## α-cristobalite SiO₂(101) with 4.9 Q³ silanols/nm², O atom (in C3H7AlO; bonded to C and Al; accepting an H bond from O) of the adsorbed product of the step O-AlMe(OiPr)* + H → O-Al(OiPr)* + CH4 (earlier: AlMe2(OiPr) monomer binds at O-H and loses Me as CH4), coverage 0.61 × 10¹⁴ cm⁻²
r2SCAN ΔSCF on r2SCAN+rVV10 geometries results
remark: its lab check passed, but had no case like this; the product may have lower forms
O 1s binding energy (referenced to the vacuum level of the adsorbate-free surface, calibrated to one measured line): 536.76 eV
O 1s binding energy shift relative to the substrate peak: -1.21 eV
initial-state term of ΔE_B(O 1s) relative to the substrate line: -0.83 eV
final-state contribution to the O 1s core-level shift relative to the substrate peak: -0.38 eV

## Ir(111)-(2×2) with 0.25 ML of O in fcc sites, surface O atom (bonded to 3 Ir, and to W of the adsorbate; 0.1 Å above the adsorbate-free surface's top heavy atom) beside reacted W(CO)6 (split into C4O4W (on Ir and O) and 2 × CO (on Ir)), coverage 0.98 × 10¹⁴ cm⁻²
PBEsol ΔSCF on r2SCAN+rVV10 geometries results
remark: its lab check passed, but had no case like this; other products may be lower
O 1s core-level binding energy relative to E_F (calibrated against one experimental peak): 530.55 eV